Computed values

## the reaction CH3C(CH3)O* → CH3CCH3* + O* on W(110)
optB88-vdW//rev-vdW-DF2 results
remark: not checked against measurements
reaction energy at infinite separation of the adsorbed species: -1.11 eV

## S at the Σ7(321)[-111] symmetric tilt GB in fcc Rh, substituting for Rh, 3.7 solute atoms per nm²
r²SCAN results
remark: the solute changed the boundary's structure
minimum S-Rh distance: 2.23 Å
Bader partial charge on the S solute: -0.33 e
expansion normal to the boundary relative to the clean boundary: -0.03 Å

## O-site Cl dopant in amorphous InGaZnO (In/Ga/Zn = 5/1/6), charge +1, as a chloride ion, with Cl bonded to In at 2.53 Å, In at 2.78 Å, In at 2.79 Å, In at 2.89 Å, In at 2.94 Å
r²SCAN results
remark: a learned potential made the glass
largest harmonic vibrational wavenumber with only the defect atoms free to move: 285 cm^-1
Bader charge q_Bader of that Cl: -0.69 e

## h-BN-like AlN with 25% Sc substitution on the cation sublattice, layers constrained to be planar, stress-free, one quasi-random Al36Sc12N48 cell
r²SCAN results
remark: the same calculation in HSE06 missed its lab check
calculated E_gap (counting any defect levels): 2.23 eV